Simulation summary

- an antiparallel bilayer of CdCl2 on GaSe sliding from AbbA BaC to AbbA CbA stacking, sites lettered from the bottom, anions in capitals, strained to a common lattice: rev-vdW-DF2 (remark: not checked against measurements) in-plane lattice parameter a 3.798 Å, change in the vacuum-to-vacuum electric potential difference, top minus bottom 22.2 mV, magnitude of ΔP_2D/2 on switching (out-of-plane dipole per unit area) 0.098 pC/m
- Ti interstitial in a-HfAl₂O₅, +4 charge state, average over supercells: r2SCAN (remark: a learned potential made the glass) Bader charge of Ti at the transition state of migration 2.28 e, total magnetic moment at the transition state of migration 0.0 μ_B, Ti nearest-neighbor distance at the top of the migration barrier 1.77 Å, strain energy of the glass at the transition state of migration 11.04 eV